An O atom (bonded to 1 Ga and 2 Zn at 1.81 to 1.93 Å) in underdense amorphous InGaZnO4 of density 5.24 g/cm³ (non-defective cell, melt-quench realization 1) was studied in r2SCAN with semicore states (remark: such values missed their lab check; a learned potential made the glass), where its ¹⁷O quadrupolar coupling constant C_Q equals 5.85 MHz.